BaTiV2O8 (C2/m), N substituting for O (site 1 of 3), 1 in 32; r²SCAN; M$_{tot}$ per cell: 1 μB; maximum local spin moment: 0.620 μB
Ag8Ge, (100) film, about 9 Å thick, with Li for the outermost Ag; HSE06 (remark: doubtful); density of states within about 0.2 eV of the Fermi energy: 0.373 states/eV per atom
Ag3 As2 Ca3 Sb1 (No. 157), point defect Au$_{Ag}$, sublattice concentration 1/18; optB88-vdW (remark: doubtful: it includes the strain energy of another functional's geometry); substitutional energy: -0.17 eV
Co-Ni-Cu compound CoNi$_{6}$Cu (No. 123), point defect Ag$_{Ni}$ (next to 4 Co and 8 Ni), sublattice concentration 1/24; r2SCAN+rVV10; substitutional energy: 1.48 eV
LaZr2NiN4 (Cmcm), Co substituting for Ni, 1 in 4; PET-OMat-S (machine-learned potential); substitutional energy: -0.01 eV
Hf2TaIr (P4/mmm), (110) surface, 4.6 Å film; HSE06; density of states within about 0.2 eV of the Fermi energy: 0.572 states/eV per atom
Nb2MoRu (P4/mmm), neutral Mo-on-Ru antisite, 32-atom cell, from the pure elements; PBEsol; formation enthalpy: 0.20 eV
Mo3 Se7 Te1 W1 (No. 6); HSE06; calculated maximum bandgap in the neighbourhood of the Fermi energy: 1.311 eV; calculated energy separation between the highest filled and lowest empty states: 1.311 eV